PBEsol on r2SCAN geometries predicts that the O PKA in Ga1 In1 O4 Zn1 (layered, ordered Ga/Zn sites, lattice constants b < a < c, 1 Ga + 3 In neighbours, 182 atoms, T = 0 K, PKA direction [-0.93 1 -0.13], 51° from the nearest bond direction, impact parameter 0.7 Å on the O atom 3.3 Å along the path, single run with E$_{PKA}$ = 20.6 eV) (remark: not checked against measurements; may be off, as a trajectory didn't conserve energy well) has a highest potential energy of any trajectory frame, referenced to the ideal crystal of 14.10 eV.
RPBE on r2SCAN geometries predicts that the F PKA in Al1 F3 (α-AlF$_3$, 2 Al neighbours, 176-atom supercell at 0 K, PKA direction ≈3° from [$\bar{1}$010], 78° from the closest bond direction, impact parameter 0.2 Å with the F atom 3.4 Å ahead, single trajectory at E$_{PKA}$ = 20.6 eV) (remark: not checked against measurements) has a highest potential energy of any trajectory frame, referenced to the ideal crystal of 14.01 eV.
HSE06 on r2SCAN geometries gives a recoiling B atom in BN (space group F-43m) (bonded to 4 N, 184-atom cell at 0 K, kicked along [-1 -0.72 0.65], 11° from pointing at a bonded neighbour, on a line that passes 0.3 Å from the N atom 1.5 Å ahead, one trajectory after a recoil of 35.7 eV) (remark: not checked against measurements) a highest potential energy of any trajectory frame, referenced to the ideal crystal of 27.08 eV.
r2SCAN molecular dynamics gives the O PKA in Hf1 O2 (monoclinic baddeleyite, a < b < c, β = 99°, PKA coordinated by 4 Hf, 192-atom supercell at 0 K, recoil direction about 3° from [100] and 61° from the direction to a bonded neighbor, impact parameter 1.1 Å to the O atom 2.8 Å ahead, single trajectory at a PKA energy of 42.8 eV) an excess potential energy over the defect-free crystal at t = 2.48 fs of 1.47 eV, an excess potential energy over the defect-free crystal at t = 3.97 fs of 3.41 eV, an excess potential energy over the defect-free crystal at t = 5.49 fs of 6.16 eV, an excess potential energy over the defect-free crystal at t = 8.14 fs of 11.30 eV, an excess potential energy over the defect-free crystal at t = 12.19 fs of 13.95 eV and an excess potential energy over the defect-free crystal at t = 18.66 fs of 16.92 eV.
HSE06 on r2SCAN geometries gives the As PKA in Al1 As1 (space group No. 216) (E$_{PKA}$ = 18.8 eV, one run, T = 0 K, 144 atoms, CN = 4 (Al), initial velocity along [0.32 -0.48 1], 26° off the PKA→bonded neighbor vector, impact parameter b = 1.1 Å to Al 2.2 Å ahead) (remark: not checked against measurements) a highest potential energy of any trajectory frame, referenced to the ideal crystal of 15.68 eV.
HSE06 on r2SCAN geometries predicts that a recoiling O atom in Si2N2O (sinoite structure, axes c < b < a, bonded to 2 Si, 200-atom cell at 0 K, kicked along [-0.39 1 -0.21], 48° from pointing at a bonded neighbour, on a line that passes 0.6 Å from the N atom 2.6 Å ahead, one trajectory after a recoil of 22.6 eV) (remark: not checked against measurements) has a highest potential energy of any trajectory frame, referenced to the ideal crystal of 18.89 eV.